{"compound": "a regular Si-O bond near the interface of orthorhombic Hf0.5Zr0.5O2(100) on amorphous SiO2", "system": "0.6 Å into the amorphous SiO2 from interface 1, total charge 0, reaction: among the atoms of Si-O + NH3, a step that breaks Hf-O, Hf-O and N-H and forms Hf-O and O-H", "method": "HISS", "remark": "one path at one site in one model; not checked against measurements", "initial-state energy relative to the isolated neutral site and gas-phase NH₃ [eV]": -1.47, "ΔEFS vs. neutral site + NH₃(g) [eV]": 1.04}
{"compound": "Si(100)-2×1 fully covered by F-Si-Si-F dimers", "system": "one impact of a neutral 25 eV Xe atom, incident along the surface normal, aim point 0.1 Å from the topmost Si, trajectory 0.59 Å from F (1.5 Å above the top) and 0.10 Å from a top Si, T = 0 K", "method": "r2SCAN molecular dynamics", "remark": "not checked against measurements; one trajectory, not a mean", "number of ruptured slab bonds left unhealed between the remaining atoms after relaxation": 5, "number of new slab bonds among the atoms that stay, after relaxing": 4}
{"compound": "hafnon (HfSiO₄)", "system": "N–N defect pair (N_O–N_O), charge -1, spin 1/2, about C1 symmetry, nucleus: O with 1 Si at 1.63 Å and 2 Hf at 2.12 to 2.25 Å, 2.81 Å from the atom with the most spin", "method": "HSE06 hybrid DFT", "remark": "this charge is never the stable one", "smallest-magnitude principal value of the ¹⁷O hyperfine tensor [MHz]": -0.66, "¹⁷O HFC principal value Aii (second largest in magnitude) [MHz]": -0.78, "principal component of A(¹⁷O) with the largest absolute value [MHz]": -9.11, "A_iso^core(¹⁷O) [MHz]": 2.05}
{"compound": "CCHCHC* dissociation into CHCHC* and C* on Ru(0001) with 9.8 preadsorbed O atoms per nm²", "system": "1.02 nm² surface supercell", "method": "harmonic transition-state theory on RPBE//rev-vdW-DF2", "remark": "the barrier may be too high, as the path starts above the reactants' lowest state", "lg(k_fwd/s⁻¹) at 200 °C": -14.4, "lg(k_fwd/s⁻¹) at 300 °C": -9.7, "lg(k_fwd/s⁻¹) at 400 °C": -6.3, "log10(k_rev/s⁻¹) at 300 °C, per site at unit coverages": 4.1}
{"compound": "SiCl₄ adsorbed at 1.3 iPr-amd nm⁻² precoverage on the Si-terminated CoSi₂(111) surface", "system": "1.49 nm² cell, iPr-amd: N,N'-diisopropylacetamidinate", "method": "optB88-vdW//rev-vdW-DF2", "remark": "the same calculation in rev-vdW-DF2 missed its lab check on clean surfaces", "E_ads (negative if bound) [eV]": -0.64}
{"compound": "Ag3 adsorbed on single-layer 1T-SnS₂", "system": "lowest-lying isomer found, unreacted with the support", "method": "r2SCAN+rVV10", "remark": "this method missed its lab check", "average adatom–adatom binding energy per atom of the cluster, isolated-adatom reference (positive = attractive) [eV]": 0.20, "reaction energy for cluster(N) → cluster(N−1) + isolated adatom, all adsorbed [eV]": 0.88, "energy per metal atom referenced to the bulk phase of the metal [eV]": 1.21, "average energy per atom needed to remove all atoms of the cluster from the surface to vacuum as free atoms [eV]": 1.96}
{"compound": "carbon on the nitrogen site near the Al₂O₃/GaN(0001) interface", "system": "interface 1 (Al₂O₃ on Ga-polar GaN(0001)), 1.5 Å into the GaN", "method": "r2SCAN meta-GGA", "remark": "one site in one model; a metastable level in HSE06; the same calculation in HSE06 missed its lab check", "(0/-1) charge transition level above the VBM of GaN [eV]": 0.40}
{"compound": "Cl-saturated Ge(111) (one Cl bonded to each top Ge atom) after 6.4 Cl per nm² has been adsorbed", "system": "reaction 1/2 Cl2(g) → Cl(surface), surface unit cell of 1.25 nm²", "method": "HSE06//r2SCAN+rVV10", "remark": "r2SCAN+rVV10 missed its lab check on metals; a rebuilt layer, which a real surface needn't reach", "cumulative average reaction energy up to this coverage, starting from zero [eV]": -0.95, "average reaction energy from 4.8 per nm² to this coverage [eV]": -1.15}
{"compound": "baddeleyite (ZrO₂)", "system": "F–Y defect pair (F_O–Y_Zr), charge -1, spin 1/2, on the O site with 3 Zr at a mean 2.09 Å, about C1 symmetry, nucleus: F with 2 Zr at 2.18 to 2.24 Å, 1 Y at 2.24 Å and 1 O at 2.51 Å, part of the defect, 2.18 Å from the atom with the most spin", "method": "HSE06 hybrid DFT", "remark": "in a test radical the isotropic part was over 25% off the all-electron value", "¹⁹F hyperfine A-tensor eigenvalue with the smallest absolute value [MHz]": 0.07, "middle-magnitude ¹⁹F HFC tensor principal component [MHz]": -0.82, "largest-magnitude ¹⁹F HFC tensor principal component [MHz]": 21.3, "core-polarisation correction to a_iso(¹⁹F) [MHz]": -2.86}
{"compound": "4H-SiC", "space_group": "P63mc", "system": "Al on Si's site next to a vacancy of C, 4H polytype, charge -1, on the C site with 4 Si at 1.88 to 1.90 Å and the Si site with 4 C at 1.88 to 1.89 Å", "method": "r2SCAN meta-GGA", "remark": "the ground state's spin is unsure; the vacancy's electrons may be shared out unevenly", "Q_Si (Bader, single atom at r = 2.2 Å from the defect centre) [e]": 1.53, "average net Bader charge of 2 silicon atoms at a distance of 2.3 Å from the defect centre [e]": 1.92, "Q_C (Bader, single atom at r = 2.4 Å from the defect centre) [e]": -2.75, "average net Bader charge of 2 carbon atoms at a distance of 2.5 Å from the defect centre [e]": -2.77, "Q_C (Bader, single atom at r = 3.0 Å from the defect centre) [e]": -2.76, "average net Bader charge of 2 carbon atoms at a distance of 3.1 Å from the defect centre [e]": -2.65}
{"compound": "rutile SnO2", "space_group": "P42/mnm", "system": "Hg on Sn's site, in its lowest form at each charge", "method": "r2SCAN meta-GGA", "remark": "not checked against measurements", "charge-state transition level (0/-) referenced to the VBM [eV]": 0.96, "linear pressure coefficient of ε(0/-1) − E_VBM [meV/GPa]": 18, "pressure coefficient of EC − ε(0/-1) [meV/GPa]": 35}
{"compound": "monolayer MoTe₂ with an adsorbed Ta_5 cluster", "system": "most stable 3D or vertical isomer", "method": "r2SCAN+rVV10", "closest Ta···Ta contact within the cluster [angstrom]": 2.55, "shortest distance to a surface Te atom [angstrom]": 2.73, "qB(cluster) [e]": 1.60, "total Hirshfeld spin moment of the cluster [Bohr magnetons]": 1.0, "E_adh (vs. isolated cluster at its as-adsorbed geometry, positive if bound) [eV]": 4.88}